DFT results

According to r2SCAN, Cd3Hg2SeS4 [Imm2] has a K_0 of 58 GPa.